DFT results

At the DFT-r2SCAN level, the (010) surface of Ca11Fe2N10 (Cm) shows a surface energy of 1.51 J/m2.

At the DFT-PBEsol level, the (331) surface of LiCuAs (F-43m) (remark: perhaps lowered by a distortion) shows a surface energy of 0.71 J/m2.

According to DFT-r2SCAN, the (11-3) surface of Sr3Ta2O8 (C2/c) has a surface energy of 0.66 J/m2.

At the DFT (LDA) level, the (0001) surface of Ba2PbTaO6 (R-3) shows a surface energy of 0.47 J/m2.

At the DFT-r2SCAN level, the (110) surface of orthorhombic MgSiN2 (Pna2_1) (remark: may be polar) shows a surface energy of 2.43 J/m2.

At the r2SCAN+rVV10 level, the (100) surface of HfSn2S4 (Pnma) shows a surface energy of 0.28 J/m2.

According to DFT-r2SCAN, the (10-11) surface of Tc2Ru3C (P-6m2) has a surface energy of 3.24 J/m2.

At the r2SCAN+rVV10 level, the (211) surface of cubic antiperovskite Ca3GeO shows a surface energy of 1.15 J/m2.